Formula	Symmetry	Theory	Result
VNb2C2	Immm	MACE-MPA-0 (machine-learned potential)	shear modulus (Hill average) 114.7 GPa; Young's modulus (Hill average) 299.2 GPa; Poisson's ratio (Hill average) 0.304; longitudinal speed of sound in a polycrystal 7.567 km/s; transverse speed of sound in a polycrystal 4.013 km/s; elastic Debye temperature 580.6 K
Al3GaSb3P	R3m	PET-OMat-S (machine-learned potential)	shear modulus (Hill average) 30.93 GPa; Young's modulus (Hill average) 77.83 GPa; highest zone-centre vibration of the computed cell 354.7 cm⁻¹; energy of mixing from Ga4Sb3P and Al4Sb3P in the P-43m structure 0.763 meV/atom; Poisson's ratio (Hill average) 0.258; Vickers hardness (empirical estimate) 4.670 GPa